With PBEsol ΔSCF on r2SCAN+rVV10 geometries, we obtain for an F atom (bonded to C of the surface) of reacted XeF2 (split into Xe (with no bond to the surface), CH3F (with CH3 from the slab, with no bond to the surface) and F (on Si)) on silicon (111) surface with one CH$_{3}$ bonded to every outermost atom (θ = 0.87 nm⁻²) (remark: its lab check passed, but had no case like this; other products may be lower) a core-level F 1s binding energy (from the vacuum level of the adsorbate-free surface, calibrated to one measured line) of 691.41 eV.